DFT results

When perovskite CaTiO3 with 4 La for Ca and 4 Sc for Ti in 8 formula units (one quasi-random cell, stress-free) is calculated with LDA (remark: not checked against measurements; the perovskite cell's tilts and polarity may come from its cation order), the energy relative to 0.5 perovskite CaTiO3 + 0.5 perovskite LaScO3 is 75.0 meV per formula unit.